{"compound": "gaseous MoO(OH)2", "system": "name: dihydroxooxomolybdenum", "method": "binary-encounter-Bethe (BEB) theory on G0W0 levels//ωB97X-D3(BJ)", "remark": "not checked against measurements; a ground state's spin is unsure", "electron-impact ionization rate coefficient (Maxwellian electrons, kT = 2 eV) [m³/s]": 2.8e-16, "electron-impact ionization rate coefficient (Maxwellian electrons, kT = 3 eV) [m³/s]": 2.2e-15, "electron-impact ionization rate coefficient (Maxwellian electrons, kT = 5 eV) [m³/s]": 1.4e-14, "electron-impact ionization rate coefficient (Maxwellian electrons, kT = 10 eV) [m³/s]": 7.1e-14}
{"compound": "gaseous Se(NH2)(NHtBu)", "system": "name: amido(tert-butylamido)selenium", "method": "binary-encounter-Bethe (BEB) theory on Hartree-Fock orbitals with an ωB97M-V threshold", "remark": "not checked against measurements", "electron-impact ionization rate coefficient (Maxwellian electrons, kT = 2 eV) [m³/s]": 6.3e-16, "electron-impact ionization rate coefficient (Maxwellian electrons, kT = 3 eV) [m³/s]": 4.4e-15, "electron-impact ionization rate coefficient (Maxwellian electrons, kT = 5 eV) [m³/s]": 2.6e-14, "electron-impact ionization rate coefficient (Maxwellian electrons, kT = 10 eV) [m³/s]": 1.3e-13}
{"compound": "gaseous Mg(SH)2", "system": "name: bis(sulfanyl)magnesium", "method": "binary-encounter-Bethe (BEB) theory on G0W0 levels//ωB97X-D3(BJ)", "remark": "not checked against measurements", "electron-impact ionization rate coefficient (Maxwellian electrons, kT = 2 eV) [m³/s]": 5.8e-16, "electron-impact ionization rate coefficient (Maxwellian electrons, kT = 3 eV) [m³/s]": 4.2e-15, "electron-impact ionization rate coefficient (Maxwellian electrons, kT = 5 eV) [m³/s]": 2.4e-14, "electron-impact ionization rate coefficient (Maxwellian electrons, kT = 10 eV) [m³/s]": 1e-13}
{"compound": "gaseous EtCpH", "system": "name: 1-ethylcyclopentadiene", "method": "binary-encounter-Bethe (BEB) theory on G0W0 levels//ωB97X-D3(BJ)", "remark": "not checked against measurements", "electron-impact ionization rate coefficient (Maxwellian electrons, kT = 2 eV) [m³/s]": 6e-16, "electron-impact ionization rate coefficient (Maxwellian electrons, kT = 3 eV) [m³/s]": 4.2e-15, "electron-impact ionization rate coefficient (Maxwellian electrons, kT = 5 eV) [m³/s]": 2.6e-14, "electron-impact ionization rate coefficient (Maxwellian electrons, kT = 10 eV) [m³/s]": 1.3e-13}
{"compound": "gaseous CoCl2(NCMe)", "system": "name: (acetonitrile)dichlorocobalt", "method": "binary-encounter-Bethe (BEB) theory on G0W0 levels//ωB97X-D3(BJ)", "remark": "not checked against measurements", "electron-impact ionization rate coefficient (Maxwellian electrons, kT = 2 eV) [m³/s]": 3.9e-16, "electron-impact ionization rate coefficient (Maxwellian electrons, kT = 3 eV) [m³/s]": 3.3e-15, "electron-impact ionization rate coefficient (Maxwellian electrons, kT = 5 eV) [m³/s]": 2.1e-14, "electron-impact ionization rate coefficient (Maxwellian electrons, kT = 10 eV) [m³/s]": 1.1e-13}
{"compound": "gaseous AuCl2", "system": "name: gold dichloride", "method": "binary-encounter-Bethe (BEB) theory on G0W0 levels//ωB97X-D3(BJ)", "remark": "not checked against measurements", "electron-impact ionization rate coefficient (Maxwellian electrons, kT = 2 eV) [m³/s]": 2.4e-16, "electron-impact ionization rate coefficient (Maxwellian electrons, kT = 3 eV) [m³/s]": 2.3e-15, "electron-impact ionization rate coefficient (Maxwellian electrons, kT = 5 eV) [m³/s]": 1.6e-14, "electron-impact ionization rate coefficient (Maxwellian electrons, kT = 10 eV) [m³/s]": 8.8e-14}
{"compound": "gaseous Cr(CO)3", "system": "name: tricarbonylchromium", "method": "binary-encounter-Bethe (BEB) theory on G0W0 levels//ωB97X-D3(BJ)", "remark": "not checked against measurements; a ground state's spin is unsure", "electron-impact ionization rate coefficient (Maxwellian electrons, kT = 2 eV) [m³/s]": 9.8e-16, "electron-impact ionization rate coefficient (Maxwellian electrons, kT = 3 eV) [m³/s]": 4.7e-15, "electron-impact ionization rate coefficient (Maxwellian electrons, kT = 5 eV) [m³/s]": 2.1e-14, "electron-impact ionization rate coefficient (Maxwellian electrons, kT = 10 eV) [m³/s]": 9.4e-14}
{"compound": "gaseous MoO2Cl(NEtMe)", "system": "name: chloro(ethylmethylamido)dioxomolybdenum", "method": "binary-encounter-Bethe (BEB) theory on G0W0 levels//ωB97X-D3(BJ)", "remark": "not checked against measurements", "electron-impact ionization rate coefficient (Maxwellian electrons, kT = 2 eV) [m³/s]": 3.4e-16, "electron-impact ionization rate coefficient (Maxwellian electrons, kT = 3 eV) [m³/s]": 3.2e-15, "electron-impact ionization rate coefficient (Maxwellian electrons, kT = 5 eV) [m³/s]": 2.4e-14, "electron-impact ionization rate coefficient (Maxwellian electrons, kT = 10 eV) [m³/s]": 1.4e-13}
{"compound": "gaseous ZrCpH2", "system": "name: (cyclopentadienyl)dihydridozirconium", "method": "binary-encounter-Bethe (BEB) theory on G0W0 levels//ωB97X-D3(BJ)", "remark": "not checked against measurements", "electron-impact ionization rate coefficient (Maxwellian electrons, kT = 2 eV) [m³/s]": 1.3e-15, "electron-impact ionization rate coefficient (Maxwellian electrons, kT = 3 eV) [m³/s]": 7.4e-15, "electron-impact ionization rate coefficient (Maxwellian electrons, kT = 5 eV) [m³/s]": 3.7e-14, "electron-impact ionization rate coefficient (Maxwellian electrons, kT = 10 eV) [m³/s]": 1.5e-13}
{"compound": "gaseous RhHCl2", "system": "name: dichlorohydridorhodium", "method": "binary-encounter-Bethe (BEB) theory on G0W0 levels//ωB97X-D3(BJ)", "remark": "not checked against measurements; a ground state's spin is unsure", "electron-impact ionization rate coefficient (Maxwellian electrons, kT = 2 eV) [m³/s]": 2.8e-16, "electron-impact ionization rate coefficient (Maxwellian electrons, kT = 3 eV) [m³/s]": 2.6e-15, "electron-impact ionization rate coefficient (Maxwellian electrons, kT = 5 eV) [m³/s]": 1.8e-14, "electron-impact ionization rate coefficient (Maxwellian electrons, kT = 10 eV) [m³/s]": 9.2e-14}
{"compound": "gaseous BaI", "system": "name: barium monoiodide", "method": "binary-encounter-Bethe (BEB) theory on G0W0 levels//ωB97X-D3(BJ)", "remark": "not checked against measurements; too low, as an outer core shell is left out", "electron-impact ionization rate coefficient (Maxwellian electrons, kT = 2 eV) [m³/s]": 6.2e-15, "electron-impact ionization rate coefficient (Maxwellian electrons, kT = 3 eV) [m³/s]": 2.1e-14, "electron-impact ionization rate coefficient (Maxwellian electrons, kT = 5 eV) [m³/s]": 6.5e-14, "electron-impact ionization rate coefficient (Maxwellian electrons, kT = 10 eV) [m³/s]": 1.8e-13}
{"compound": "gaseous SeO2Cl", "system": "name: chlorodioxoselenium", "method": "binary-encounter-Bethe (BEB) theory on G0W0 levels//ωB97X-D3(BJ)", "remark": "not checked against measurements", "electron-impact ionization rate coefficient (Maxwellian electrons, kT = 2 eV) [m³/s]": 1e-16, "electron-impact ionization rate coefficient (Maxwellian electrons, kT = 3 eV) [m³/s]": 1.2e-15, "electron-impact ionization rate coefficient (Maxwellian electrons, kT = 5 eV) [m³/s]": 9.4e-15, "electron-impact ionization rate coefficient (Maxwellian electrons, kT = 10 eV) [m³/s]": 5.7e-14}
{"compound": "gaseous Ti(NMe2)2", "system": "name: bis(dimethylamido)titanium", "method": "binary-encounter-Bethe (BEB) theory on G0W0 levels//ωB97X-D3(BJ)", "remark": "not checked against measurements", "electron-impact ionization rate coefficient (Maxwellian electrons, kT = 2 eV) [m³/s]": 1.9e-15, "electron-impact ionization rate coefficient (Maxwellian electrons, kT = 3 eV) [m³/s]": 9.3e-15, "electron-impact ionization rate coefficient (Maxwellian electrons, kT = 5 eV) [m³/s]": 4.3e-14, "electron-impact ionization rate coefficient (Maxwellian electrons, kT = 10 eV) [m³/s]": 1.8e-13}
{"compound": "gaseous YCp2H", "system": "name: bis(cyclopentadienyl)hydridoyttrium", "method": "binary-encounter-Bethe (BEB) theory on Hartree-Fock orbitals with an ωB97M-V threshold", "remark": "not checked against measurements", "electron-impact ionization rate coefficient (Maxwellian electrons, kT = 2 eV) [m³/s]": 1.4e-15, "electron-impact ionization rate coefficient (Maxwellian electrons, kT = 3 eV) [m³/s]": 8.8e-15, "electron-impact ionization rate coefficient (Maxwellian electrons, kT = 5 eV) [m³/s]": 4.6e-14, "electron-impact ionization rate coefficient (Maxwellian electrons, kT = 10 eV) [m³/s]": 2e-13}
{"compound": "gaseous RhCp(CO)(thf)", "system": "name: carbonyl(cyclopentadienyl)(tetrahydrofuran)rhodium", "method": "binary-encounter-Bethe (BEB) theory on Hartree-Fock orbitals with an ωB97M-V threshold", "remark": "not checked against measurements", "electron-impact ionization rate coefficient (Maxwellian electrons, kT = 2 eV) [m³/s]": 1.8e-15, "electron-impact ionization rate coefficient (Maxwellian electrons, kT = 3 eV) [m³/s]": 9.1e-15, "electron-impact ionization rate coefficient (Maxwellian electrons, kT = 5 eV) [m³/s]": 4.5e-14, "electron-impact ionization rate coefficient (Maxwellian electrons, kT = 10 eV) [m³/s]": 2.1e-13}
{"compound": "gaseous GaF2(NH2)", "system": "name: amidodifluorogallium", "method": "binary-encounter-Bethe (BEB) theory on G0W0 levels//ωB97X-D3(BJ)", "remark": "not checked against measurements", "electron-impact ionization rate coefficient (Maxwellian electrons, kT = 2 eV) [m³/s]": 6.9e-17, "electron-impact ionization rate coefficient (Maxwellian electrons, kT = 3 eV) [m³/s]": 7.4e-16, "electron-impact ionization rate coefficient (Maxwellian electrons, kT = 5 eV) [m³/s]": 6.1e-15, "electron-impact ionization rate coefficient (Maxwellian electrons, kT = 10 eV) [m³/s]": 3.9e-14}
{"compound": "gaseous RuF(NH2)", "system": "name: amidofluororuthenium", "method": "binary-encounter-Bethe (BEB) theory on G0W0 levels//ωB97X-D3(BJ)", "remark": "not checked against measurements", "electron-impact ionization rate coefficient (Maxwellian electrons, kT = 2 eV) [m³/s]": 3.3e-16, "electron-impact ionization rate coefficient (Maxwellian electrons, kT = 3 eV) [m³/s]": 2.4e-15, "electron-impact ionization rate coefficient (Maxwellian electrons, kT = 5 eV) [m³/s]": 1.4e-14, "electron-impact ionization rate coefficient (Maxwellian electrons, kT = 10 eV) [m³/s]": 7e-14}
{"compound": "gaseous Zr(NMe2)(OH)2", "system": "name: (dimethylamido)dihydroxozirconium", "method": "binary-encounter-Bethe (BEB) theory on G0W0 levels//ωB97X-D3(BJ)", "remark": "not checked against measurements", "electron-impact ionization rate coefficient (Maxwellian electrons, kT = 2 eV) [m³/s]": 1.6e-15, "electron-impact ionization rate coefficient (Maxwellian electrons, kT = 3 eV) [m³/s]": 7.5e-15, "electron-impact ionization rate coefficient (Maxwellian electrons, kT = 5 eV) [m³/s]": 3.4e-14, "electron-impact ionization rate coefficient (Maxwellian electrons, kT = 10 eV) [m³/s]": 1.4e-13}
{"compound": "gaseous Cr(CO)4(SMe2)", "system": "name: tetracarbonyl(dimethyl sulfide)chromium", "method": "binary-encounter-Bethe (BEB) theory on G0W0 levels//ωB97X-D3(BJ)", "remark": "not checked against measurements", "electron-impact ionization rate coefficient (Maxwellian electrons, kT = 2 eV) [m³/s]": 1.2e-15, "electron-impact ionization rate coefficient (Maxwellian electrons, kT = 3 eV) [m³/s]": 6.7e-15, "electron-impact ionization rate coefficient (Maxwellian electrons, kT = 5 eV) [m³/s]": 3.6e-14, "electron-impact ionization rate coefficient (Maxwellian electrons, kT = 10 eV) [m³/s]": 1.8e-13}
{"compound": "gaseous Si(NCO)3", "system": "name: tris(isocyanato)silicon", "method": "binary-encounter-Bethe (BEB) theory on G0W0 levels//ωB97X-D3(BJ)", "remark": "not checked against measurements", "electron-impact ionization rate coefficient (Maxwellian electrons, kT = 2 eV) [m³/s]": 2.4e-16, "electron-impact ionization rate coefficient (Maxwellian electrons, kT = 3 eV) [m³/s]": 2.1e-15, "electron-impact ionization rate coefficient (Maxwellian electrons, kT = 5 eV) [m³/s]": 1.5e-14, "electron-impact ionization rate coefficient (Maxwellian electrons, kT = 10 eV) [m³/s]": 9.1e-14}
{"compound": "gaseous cyclopentanone", "method": "binary-encounter-Bethe (BEB) theory on G0W0 levels//ωB97X-D3(BJ)", "remark": "not checked against measurements", "electron-impact ionization rate coefficient (Maxwellian electrons, kT = 2 eV) [m³/s]": 2.1e-16, "electron-impact ionization rate coefficient (Maxwellian electrons, kT = 3 eV) [m³/s]": 2e-15, "electron-impact ionization rate coefficient (Maxwellian electrons, kT = 5 eV) [m³/s]": 1.5e-14, "electron-impact ionization rate coefficient (Maxwellian electrons, kT = 10 eV) [m³/s]": 8.7e-14}
{"compound": "gaseous NI2", "system": "name: nitrogen diiodide", "method": "binary-encounter-Bethe (BEB) theory on Hartree-Fock orbitals with an ωB97M-V threshold", "remark": "not checked against measurements; its ionization threshold is unsure", "electron-impact ionization rate coefficient (Maxwellian electrons, kT = 2 eV) [m³/s]": 5.7e-16, "electron-impact ionization rate coefficient (Maxwellian electrons, kT = 3 eV) [m³/s]": 4.1e-15}
{"compound": "gaseous Ir(C2H4)", "system": "name: (ethylene)iridium", "method": "binary-encounter-Bethe (BEB) theory on G0W0 levels//ωB97X-D3(BJ)", "remark": "not checked against measurements", "electron-impact ionization rate coefficient (Maxwellian electrons, kT = 2 eV) [m³/s]": 1.4e-15, "electron-impact ionization rate coefficient (Maxwellian electrons, kT = 3 eV) [m³/s]": 7.5e-15, "electron-impact ionization rate coefficient (Maxwellian electrons, kT = 5 eV) [m³/s]": 3.4e-14, "electron-impact ionization rate coefficient (Maxwellian electrons, kT = 10 eV) [m³/s]": 1.3e-13}
{"compound": "gaseous TiCl3(StBu)", "system": "name: (tert-butanethiolato)trichlorotitanium", "method": "binary-encounter-Bethe (BEB) theory on G0W0 levels//ωB97X-D3(BJ)", "remark": "not checked against measurements", "electron-impact ionization rate coefficient (Maxwellian electrons, kT = 2 eV) [m³/s]": 5.9e-16, "electron-impact ionization rate coefficient (Maxwellian electrons, kT = 3 eV) [m³/s]": 5.4e-15, "electron-impact ionization rate coefficient (Maxwellian electrons, kT = 5 eV) [m³/s]": 3.8e-14, "electron-impact ionization rate coefficient (Maxwellian electrons, kT = 10 eV) [m³/s]": 2e-13}